DFT results

Hg2SnSe4 (I-4) was studied in r2SCAN+rVV10, where its enthalpy of formation equals -0.32 eV atom⁻¹.
Cr3F7 (C2/m, no. 12) was studied in r2SCAN+U, where its density equals 3.54 g/cm3.
Within r2SCAN+U, MnV4O5 (C2/m, no. 12) is found to have a FM stabilisation energy against the most favourable competing order of -331 meV per magnetic atom.
KNaTa2O6 (Fm-3m, no. 225) was studied in r²SCAN, where its net magnetic moment μ equals 0.00 μB per atom.
Within r2SCANh, Tl2AlCrF6 (I4/mmm, no. 139) is found to have an enthalpy of formation of -2.69 eV atom⁻¹.
NaLi2TaO4 (Pmn2_1, no. 31) was studied in r²SCAN, where its net magnetic moment μ equals 0.00 μB per atom.
Within r2SCAN+U, MnO (I-4m2, no. 119) is found to have a density of 4.46 g/cm3. In the lab, MnO (cubic, Fm-3m) shows a density of 5.37 g/cm³ (298 K).
Rb2CaCdBr6 (Fm-3m) was studied in DD-RSH-CAM with spin-orbit coupling, where its calculated energy gap equals 5.98 eV.
Within r2SCAN+D4, N2S3Cl2 (P21) is found to have an energy relative to the most stable decomposition products of 315 meV/atom.
Within r2SCAN+D4, SbBO3 (P21) is found to have a density of 4.31 g/cm3 and an energy relative to the most stable decomposition products of 57 meV/atom.
Within r2SCAN+rVV10, LiZnAs (P4/nmm) is found to have a volume of 17.1 A^3/atom.
Within r²SCAN, NaLiTa2S4 (P-3m1) is found to have a net magnetic moment μ of 0.00 μB per atom.